First-principles data

We ran r2SCAN with spin–orbit coupling on C₁₀H₁₆O₅ (P2₁) and found that its valence spin splitting is 0.00 meV and its conduction spin splitting is 0.00 meV.
We ran r2SCAN with spin–orbit coupling on BiPaSi₂O₈ (I4̄m2) and found that its valence spin splitting is 0.00 meV, its valence spin splitting coefficient α is 0.05 eV Å and its conduction spin splitting is 27 meV.
When CsKPH (P3m1) is calculated with r2SCAN with spin–orbit coupling, the valence spin splitting is 22 meV and the conduction spin splitting is 0.00 meV.
We ran r2SCAN with spin–orbit coupling on CaBe₂As₂ (P3̄m1) and found that its valence spin splitting is 0.00 meV, its valence spin splitting coefficient α is 0.00 eV Å, its conduction spin splitting is 0.00 meV and its conduction spin splitting coefficient α is 0.00 eV Å.
When C15H11ClO2 (P21) is calculated with r2SCAN with spin–orbit coupling, the valence spin splitting is 0.00 meV and the conduction spin splitting is 0.00 meV.
When ordered KCd₀.₅Zn₀.₅As (Ibam) is calculated with r2SCAN with spin–orbit coupling, the valence spin splitting is 0.00 meV, the valence spin splitting coefficient α is 0.00 eV Å, the conduction spin splitting is 0.00 meV and the conduction spin splitting coefficient α is 0.00 eV Å.
When KAlAs₂O₇ (P1̄) is calculated with r2SCAN with spin–orbit coupling, the valence spin splitting is 0.00 meV, the valence spin splitting coefficient α is 0.00 eV Å, the conduction spin splitting is 0.00 meV and the conduction spin splitting coefficient α is 0.00 eV Å.
We ran r2SCAN with spin–orbit coupling on BaAg2MgF6 (P21/c) and found that its valence spin splitting is 0.00 meV, its valence spin splitting coefficient α is 0.00 eV Å, its conduction spin splitting is 0.00 meV and its conduction spin splitting coefficient α is 0.00 eV Å.
When TlCuPSe₃ (P2₁/c) is calculated with r2SCAN with spin–orbit coupling, the valence spin splitting is 0.00 meV, the valence spin splitting coefficient α is 0.00 eV Å, the conduction spin splitting is 0.00 meV and the conduction spin splitting coefficient α is 0.00 eV Å.
We ran r2SCAN with spin–orbit coupling on K₃La₃ZrS₈ (R3̄m) and found that its valence spin splitting is 0.00 meV, its valence spin splitting coefficient α is 0.00 eV Å, its conduction spin splitting is 0.00 meV and its conduction spin splitting coefficient α is 0.00 eV Å.
When Ca₂CoNbO₆ (P2₁/c) is calculated with r2SCAN with spin–orbit coupling, the valence spin splitting is 0.00 meV, the valence spin splitting coefficient α is 0.00 eV Å, the conduction spin splitting is 0.00 meV and the conduction spin splitting coefficient α is 0.00 eV Å.
When C₁₀H₁₁N₃O₅ (P1̄) is calculated with r2SCAN with spin–orbit coupling, the valence spin splitting is 0.00 meV, the valence spin splitting coefficient α is 0.00 eV Å, the conduction spin splitting is 0.00 meV and the conduction spin splitting coefficient α is 0.00 eV Å.
When K3TeO4F (P-43m) is calculated with r2SCAN with spin–orbit coupling, the valence spin splitting is 0.00 meV and the conduction spin splitting is 0.00 meV.
When Y[B(OH)₄](SO₄)·2H₂O (P1̄) is calculated with r2SCAN with spin–orbit coupling, the valence spin splitting is 0.00 meV, the valence spin splitting coefficient α is 0.00 eV Å, the conduction spin splitting is 0.00 meV and the conduction spin splitting coefficient α is 0.00 eV Å.
We ran r2SCAN with spin–orbit coupling on ordered AgTe₀.₅S₀.₅ (Cm) and found that its valence spin splitting is 280 meV, its conduction spin splitting is 26 meV and its conduction spin splitting coefficient α is 1.1 eV Å.
When TlAtBr2 (R-3m) is calculated with r2SCAN with spin–orbit coupling, the valence spin splitting is 0.00 meV, the valence spin splitting coefficient α is 0.00 eV Å, the conduction spin splitting is 0.00 meV and the conduction spin splitting coefficient α is 0.00 eV Å.
We ran r2SCAN with spin–orbit coupling on Li₇(NH)₃(NH₂) (Pna2₁) and found that its valence spin splitting is 0.00 meV and its conduction spin splitting is 0.00 meV.
When Ca₃Co₂H₁₂ (P3̄m1) is calculated with r2SCAN with spin–orbit coupling, the valence spin splitting is 0.00 meV, the valence spin splitting coefficient α is 0.00 eV Å, the conduction spin splitting is 0.00 meV and the conduction spin splitting coefficient α is 0.00 eV Å.
When ordered Hg₀.₅Zn₀.₅I (Cmme) is calculated with r2SCAN with spin–orbit coupling, the valence spin splitting is 0.00 meV, the valence spin splitting coefficient α is 0.00 eV Å, the conduction spin splitting is 0.00 meV and the conduction spin splitting coefficient α is 0.00 eV Å.
We ran r2SCAN with spin–orbit coupling on CaMoON₂ (P1) and found that its valence spin splitting is 0.00 meV and its conduction spin splitting is 7 meV.
We ran r2SCAN with spin–orbit coupling on Y₂SiI₂ (P3̄m1) and found that its valence spin splitting is 0.00 meV, its valence spin splitting coefficient α is 0.00 eV Å, its conduction spin splitting is 0.00 meV and its conduction spin splitting coefficient α is 0.00 eV Å.
When LiZr₂N₃ (Immm) is calculated with r2SCAN with spin–orbit coupling, the valence spin splitting is 0.00 meV, the valence spin splitting coefficient α is 0.00 eV Å, the conduction spin splitting is 0.00 meV and the conduction spin splitting coefficient α is 0.00 eV Å.
When Ag₃Br₂F (Cmc2₁) is calculated with r2SCAN with spin–orbit coupling, the valence spin splitting is 18 meV and the conduction spin splitting is 0.00 meV.
When K₄TlY₃O₈ (R3̄m) is calculated with r2SCAN with spin–orbit coupling, the valence spin splitting is 0.00 meV, the valence spin splitting coefficient α is 0.00 eV Å, the conduction spin splitting is 0.00 meV and the conduction spin splitting coefficient α is 0.00 eV Å.
We ran r2SCAN with spin–orbit coupling on CaHfO3 (Imma) and found that its valence spin splitting is 0.00 meV, its valence spin splitting coefficient α is 0.00 eV Å, its conduction spin splitting is 0.00 meV and its conduction spin splitting coefficient α is 0.00 eV Å.
We ran r2SCAN with spin–orbit coupling on C₇H₃N₂O₆Rb (C2/c) and found that its valence spin splitting is 0.00 meV, its valence spin splitting coefficient α is 0.00 eV Å, its conduction spin splitting is 0.00 meV and its conduction spin splitting coefficient α is 0.00 eV Å.
When BaSrMgCl₆ (P3̄1c) is calculated with r2SCAN with spin–orbit coupling, the valence spin splitting is 0.00 meV, the valence spin splitting coefficient α is 0.00 eV Å, the conduction spin splitting is 0.00 meV and the conduction spin splitting coefficient α is 0.00 eV Å.
We ran r2SCAN with spin–orbit coupling on CH₂ClI (Pna2₁) and found that its valence spin splitting is 35 meV, its valence spin splitting coefficient α is 0.29 eV Å, its conduction spin splitting is 20 meV and its conduction spin splitting coefficient α is 0.29 eV Å.
When C₁₈H₁₄BrN₃O₂ (P1̄) is calculated with r2SCAN with spin–orbit coupling, the valence spin splitting is 0.00 meV, the valence spin splitting coefficient α is 0.00 eV Å, the conduction spin splitting is 0.00 meV and the conduction spin splitting coefficient α is 0.00 eV Å.
When BaBe₂Cl₆ (C2/c) is calculated with r2SCAN with spin–orbit coupling, the valence spin splitting is 0.00 meV, the valence spin splitting coefficient α is 0.00 eV Å, the conduction spin splitting is 0.00 meV and the conduction spin splitting coefficient α is 0.00 eV Å.
When zirconium pyroarsenate (ZrAs₂O₇) (C2/c) is calculated with r2SCAN with spin–orbit coupling, the valence spin splitting is 0.00 meV, the valence spin splitting coefficient α is 0.00 eV Å, the conduction spin splitting is 0.00 meV and the conduction spin splitting coefficient α is 0.00 eV Å.
We ran r2SCAN with spin–orbit coupling on SrSn₅Se₆ (C2/m) and found that its valence spin splitting is 0.00 meV, its valence spin splitting coefficient α is 0.00 eV Å, its conduction spin splitting is 0.00 meV and its conduction spin splitting coefficient α is 0.00 eV Å.